scalar-relativistic ωB97M-V gives an isolated neutral Ni–Ni atom pair (vs. Ecm, classical scattering on the repulsive part of V(r), lowest state found) (remark: not checked against measurements) a diffusion cross section at 100 eV of 3.25 Å², a diffusion cross section at 300 eV of 2.04 Å², a diffusion cross section at 1000 eV of 1.08 Å² and a diffusion cross section at 3000 eV of 0.572 Å².
HSE06 gives N on O's site next to a vacancy of O in monoclinic ZrO2 [P21/c] (charge 0, spin 1/2, on the O site with 4 Zr at a mean 2.21 Å and the O site with 3 Zr at a mean 2.09 Å, about C1 symmetry, nucleus: O with 3 Zr at 2.06 to 2.15 Å, 3.61 Å from the atom with the most spin) an isotropic ¹⁷O HFCC of -8.78 MHz, an anisotropic part b of the ¹⁷O hyperfine interaction (A∥ = a_iso + 2b) of -2.70 MHz, a ¹⁷O CQ of 0.74 MHz, an EFG asymmetry (Vxx − Vyy)/Vzz of 0.67, a spin density integrated over the atom's Voronoi cell of 0.040 electrons and a s-orbital spin population in the atom's PAW sphere of 0.001 electrons.
rev-vdW-DF2//r2SCAN+rVV10 gives the etch step *OH + *OH → *O + H2O(g) (H2O forming from OH and a neighbouring OH; once the site has reacted with 2 HF) on unpassivated MgO(100) surface (1.41 nm² slab model) (remark: not checked against measurements; a better way to the gas may need less) a desorption energy E_des of the volatile product of 1.42 eV.
r2SCAN gives a free-standing 0.76 nm thick (100) film of Rh [Fm-3m] (4 atomic layers, 300 K, current along [011], by projection on atomic spheres) (remark: magnetic here, unlike the bulk, perhaps spuriously; functionals differ widely on its moments) a fraction of the ballistic conductance carried by layer 1 from the top of 26.7 % and a fraction of the ballistic conductance carried by layer 2 from the top of 23.3 %.
r2SCAN gives an In atom (with a share of the trapped electrons; neighbours O at 2.15, 2.18, 2.18 and 2.23 Å; nearest metal Ga at 2.99 Å; 2.12 Å from the defect) at an O vacancy (charge 0; the missing O was bonded to 2 In, 1 Ga and 1 Zn; nearest metals Ga at 1.8 Å, In at 2.1 Å, In at 2.1 Å, Zn at 2.5 Å and Ga at 3.5 Å) in amorphous In-Ga-Zn oxide (In:Ga:Zn = 5:1:3) (remark: not checked against measurements; a learned potential made the glass; with the core hole its sign may differ) an initial-state In 1s binding energy relative to the average for indium in the defect-free film of 0.37 eV and an initial-state indium 1s core-electron binding energy minus that of the same atom without the defect of 0.17 eV.
HSE06-D3(BJ)//r2SCAN+rVV10 predicts that the reaction SnCl2(g) → SnCl2* (addition to dangling bonds; the Sn atom bridges the two sites) at neighbouring atoms of two dimers in one row (bare Si and bare Si) on clean silicon (001) surface with the 2×1 reconstruction (lateral cell size 2.36 nm²) (remark: not checked against measurements; other bonds change too) has a ΔE_rxn (separated reactants → product) of -2.32 eV.
HSE06 on r2SCAN+rVV10 geometries gives a polar o-phase (Pca21) HfO2 (111) film with 2 layers of metal ions and vacuum on both sides (polar axis along c, 4 × (O → 2 F) per face per 45 Å² cell, face polarity as cut) (remark: not checked against measurements) a bulk energy of the parent phase with respect to monoclinic P21/c bulk of 72.4 meV per cation.
ωB97M-V//ωB97X-D3(BJ) predicts that the gas-phase dissociative ionization e⁻ + GaMe(OtBu) → Ga(OtBu)⁺ + CH3 + 2 e⁻ (remark: not checked against measurements) has a thermodynamic threshold (T = 0 K) of 9.64 eV.
PBEsol (partly with r2SCAN force constants) + T-matrix and Boltzmann transport predicts that the point defect Mo_Al in zinc-blende aluminum monophosphide (defect charge +1, spin moment 2 μB, concentration 1·10²⁰ cm⁻³, neglecting scattering by free electrons and holes) (remark: the same calculation in r2SCAN missed its lab check on dopants that give free carriers; leaves out scattering by the defect's spin or reorientation) has a mean rate of pure mass-difference scattering of phonons by defects at 1 THz of 0.33 ns⁻¹, a mean rate of pure mass-difference scattering of phonons by defects at 1.5 THz of 2.6 ns⁻¹, a mean rate of pure mass-difference scattering of phonons by defects at 2 THz of 18 ns⁻¹, a mean rate of pure mass-difference scattering of phonons by defects at 3 THz of 120 ns⁻¹, a mean rate of pure mass-difference scattering of phonons by defects at 4 THz of 48 ns⁻¹ and a mean rate of pure mass-difference scattering of phonons by defects at 6 THz of 35 ns⁻¹.
HSE06-D3(BJ)//r2SCAN+rVV10 gives the reaction Ni* + Al(CH3)3(g) → [1 Al in Ni's place, with 1 CH3 adsorbed]* + Ni(CH3)2(g) at a top Ni atom (originally bonded to 5 O) on bare (100) facet of NiO (A = 1.38 nm² per surface cell) (remark: not checked against measurements; another spin state is close in energy) a ΔE of the conversion reaction of -0.24 eV.
r2SCAN+rVV10 gives TiO2 with a rutile-type crystal structure ((111)-oriented film strained by 25% of its lattice mismatch with RuO2, C2/m phase) (remark: not checked against measurements; its symmetry isn't settled) an O contribution to the valence band maximum of 0.97 and a Ti character of the CBM of 0.97.
LC-ωPBE-D3(BJ)/SMD//B3LYP-D4 predicts that aqueous-phase scission of the silicon–nitrogen bond in Si(OH)3-NHSi(CH3)3 (a molecular model for SiCN) by the OH⁻ ion (3 additional explicit H₂O, etchant at 1 mol L⁻¹, associative reaction path) (remark: this method missed its lab check) has a Gibbs free energy of association of the separated reactants into the reactant complex at 25 °C of -0.4 kJ mol⁻¹, a Gibbs free energy of the first transition state (Si-O bond formation) relative to the separated reactants at 25 °C of 49.2 kJ mol⁻¹, a ΔG(INT1, adduct) at 25 °C relative to separated reactants of 30.7 kJ mol⁻¹, a ΔG‡(TS2, H transfer) measured from the separated reactants at 25 °C of 56.2 kJ mol⁻¹, a Gibbs free energy change from the separated reactants to the second intermediate, an adduct, at 25 °C of 34.5 kJ mol⁻¹ and a relative Gibbs energy of TS3 (Si-N scission and H transfer, 25 °C, separated reactants = 0) of 42.1 kJ mol⁻¹.
HISS gives an O dangling bond (backed by one Si) near the interface of SiO2 on Si(001) under 1.5% biaxial compression (5.4 Å into the a-SiO2 from interface 1) (remark: one site in one model; a nearby site is lower; a lower state of another sort isn't counted; the same calculation in HSE06 missed its lab check) a Fermi energy relative to the Si VBM at which charge states 0 and -1 are equally stable of 0.06 eV.
r2SCAN predicts that a Si dangling bond back-bonded to three C atoms near the interface of SiO2 on the polar (0001) and (000-1) faces of 4H-SiC (0.8 Å into the 4H-SiC from interface 1, the Si face, (0001), of 4H-SiC against SiO2, total charge 0, reaction: Si-H + H2O → Si-OH + H2) (remark: one path at one site in one model; not checked against measurements) has an activation energy of the forward reaction of 1.92 eV, an activation energy of the reverse reaction of 2.00 eV and an energy of reaction (final minus initial state) of -0.08 eV.
PBE0-D3(BJ)//ωB97X-D3(BJ) predicts that gaseous Zr(NMe2) (name: (dimethylamido)zirconium) (remark: not checked against measurements; not a one-electron transition, so may not be a spectrum's first strong band) has an anion vertical detachment energy of 0.63 eV.
LDA on r2SCAN+rVV10 geometries gives a shorted capacitor of tetragonal (P4mm) KNbO3 (001) between Al(001) electrodes (17 cation planes thick, ending in NbO2, fcc Al strained to fit the film, abrupt single-domain model) (remark: not checked against measurements; sensitive to the k-mesh; carriers spilled into the film in r2SCAN+rVV10, so barriers and fields reflect a pinned band edge, not the interface) an out-of-plane internal field E_int in the film (positive if parallel to the polarization) of 0.1 MV/cm.
r2SCAN+rVV10 predicts that Pca2₁ Hf0.5Zr0.5O2 with 6.25% Er on cation sites, compensated by vacancies on 1.56% of O sites (stress-free, single Hf15Zr15Er2O63 special quasirandom structure, collective polarization reversal through the nonpolar tetragonal intermediate) has a mean anion displacement relative to the cations of 0.536 Å and an effective charge of an anion over its travel of -1.96 e.
HSE06 on r2SCAN geometries predicts that an O atom (bonded to 4 In; 3.54 Å from the defect) at an O vacancy holding two H (charge 0; as two H on metals; the missing O was bonded to 3 In; nearest metals In at 2.0 Å, In at 2.2 Å, In at 2.5 Å, Zn at 2.6 Å and In at 3.6 Å) in In-Ga-Zn oxide (amorphous, 3:1:1 metal atomic ratio) (remark: such values missed their lab check; a learned potential made the glass; the sign means little, as η is near 1) has a ¹⁷O C_Q of -2.51 MHz.
r2SCAN gives a Ga atom (neighbours O at 1.82, 1.82, 1.85 and 1.90 Å; nearest metal Zn at 3.07 Å; 4.17 Å from the defect) at an O vacancy holding two H (charge +1; as H2; the missing O was bonded to 2 Ga and 2 Zn; nearest metals Ga at 1.9 Å, Zn at 2.4 Å, Zn at 3.0 Å, Zn at 3.0 Å and Ga at 3.1 Å) in amorphous Ga-Zn-O with Ga:Zn = 1:1 (remark: not checked against measurements; a learned potential made the glass; this method's Ga and In couplings were 30 to 70% too small in two measured radicals; the isotropic part lacks core polarization; this form is never the stable one in HSE06) an isotropic component of the ⁶⁹Ga hyperfine coupling tensor of 62.4 MHz, a principal value of A(⁶⁹Ga) with the smallest magnitude of 60.4 MHz, a ⁶⁹Ga HFC tensor principal value of intermediate magnitude of 60.5 MHz and a ⁶⁹Ga hyperfine tensor eigenvalue of greatest magnitude of 66.3 MHz.
transition-state theory with Eckart tunneling on ωB97M-V//ωB97X-D3(BJ) predicts that the gas-phase reaction MoCl5 + HOSiH2OSiH2OH → Mo(OSiH2OSiH2OH)Cl4 + HCl (second reactant: a molecular model of a pair of neighbouring silanols; surface modeled: silica) (remark: not checked against measurements; a proton relay through the neighboring OH wasn't searched, and can be far lower) has a log10 of the per-collision reaction probability at 100 °C in the high-pressure limit of -6.5, a log10 of the per-collision reaction probability at 200 °C in the high-pressure limit of -6.6, a log10 of the per-collision reaction probability at 300 °C in the high-pressure limit of -6.7 and a log10 of the per-collision reaction probability at 400 °C in the high-pressure limit of -6.7.
harmonic transition-state theory on rev-vdW-DF2 gives the reaction CH3C(CH2)N* + O* → CH3C(CH)N* + OH* on the Co(0001) surface (remark: this method missed its lab check on barriers) a log10 of the forward rate constant in s⁻¹ at 200 °C, per site at unit coverages of 2.4, a log10 of the forward rate constant in s⁻¹ at 300 °C, per site at unit coverages of 4.3, a log10 of the forward rate constant in s⁻¹ at 400 °C, per site at unit coverages of 5.6 and a lg(k_rev/s⁻¹) at 300 °C, site-normalised, unit coverages of 6.3.
PBE0-D3(BJ) gives the gas-phase reaction Ge(OMe)4 + HF → GeF(OMe)3 + MeOH (remark: not checked against measurements) a heat of reaction at 298 K (ΔH, negative if exothermic) of -25.4 kJ mol⁻¹ and a ΔS_rxn at 298 K and 1 bar of 25 J/(mol K).
ωB97X-D3(BJ) predicts that gaseous TaCl3(OH) (name: trichloro(hydroxo)tantalum) has a Hirshfeld charge q(Ta) of 0.60 e, a net charge on each Cl atom from Hirshfeld population analysis of -0.17 e, a charge on the hydroxy group from Hirshfeld population analysis of -0.11 e, a Hirshfeld atomic spin population of tantalum of 0.80, an integrated spin density on each Cl atom (Hirshfeld partitioning) of 0.05 and an OH ligand Hirshfeld spin population of 0.03.
PBEsol gives randomly distributed Si_Co substitutional defects in cubic cobalt disilicide [Fm-3m] (concentration 9% on the cobalt sublattice, 2.9 per 100 sites overall) a typical nearest-neighbor distance d(Co–Co) of 3.76 Å, a typical interatomic distance from cobalt to the closest silicon atom of 2.25 Å and a typical nearest-neighbor distance d(Si–Si) of 2.60 Å.
r2SCAN-D4/SMD//B3LYP-D4 predicts that the reaction of CH3C(O)OOH with SiH2(OH)(SiH2PH2) in water to give CH3COOH and SiH2(OH)(OSiH2PH2) (in pure water, 1 M undissociated molecules, continuum solvation only) (remark: checked against only a few measurements) has a reaction free energy at 25 °C of -517.0 kJ mol⁻¹.
CCSD(T)//ωB97X-D3(BJ) predicts that the gas-phase dissociative ionization e⁻ + Si(vinyl)4 → Si(vinyl)3⁺ + C2H3 + 2 e⁻ (remark: not checked against measurements) has a thermodynamic threshold (T = 0 K) of 10.20 eV.
HSE06 on r2SCAN geometries gives an In atom (bonded to 6 O; 2.71 Å from the defect) at interstitial H (charge -1; as a hydroxyl; nearest metals Zn at 2.3 Å, Ga at 2.5 Å, In at 2.7 Å, In at 2.7 Å and In at 2.7 Å) in In-Ga-Zn oxide (amorphous, 3:2:1 metal atomic ratio) (remark: such values missed their lab check, which had only other elements; a learned potential made the glass; it may ionize in a larger cell; metals trap two of the electrons, and in HSE06 such forms are almost never as stable as charge +1; includes a lasting rearrangement of the glass) a quadrupole coupling constant C_Q of ¹¹⁵In of 129 MHz.
CCSD(T)//PBE0-D3(BJ) predicts that the gas-phase reaction Ba(NEtMe)2 → Ba(NHMe)(NEtMe) + C2H4 (remark: not checked against measurements) has a heat of reaction at 298 K (ΔH, negative if exothermic) of 81.7 kJ mol⁻¹.
HSE06 on r2SCAN geometries gives a-SiO2 with one OH per six Si and one extra Zn atom (EF at midgap) (remark: not checked against measurements; the glass is a bond-switching model; no lower charge was tried) a thermodynamically stable charge state of 0.00 e.
rev-vdW-DF2 gives HBr adsorbed on the Al-terminated Al3Ti(110) surface a d(Br–H) in the adsorbate of 1.48 Å.
LAK gives vacant O site in a stack of non-crystalline HfO2 between Pt(111) contacts (distance to the outermost electrode plane 5.6 Å, interface 1, in am-HfO2, coordination 3 Hf, sheet density 9.9×10¹³ cm⁻²) (remark: one site in one model; only metastable here; run without spin) a charge state q(EF = EF,electrode) of 2 e and a Bader electrons gained by the electrode from the defect of 0.93.
HSEsol predicts that the F_O-Mg_Ga complex in beta-gallium sesquioxide (most favourable atomic arrangement for each defect charge) (remark: not checked against measurements) has a lowest principal elastic dipole moment at charge 0 (positive sign: defect expands the lattice) of 3.1 eV, a middle principal value of the elastic dipole tensor Pij at q = 0 (positive = expands the crystal) of 3.8 eV and a maximum eigenvalue of the elastic dipole tensor Pij for q = 0 (positive = expansive) of 5.4 eV.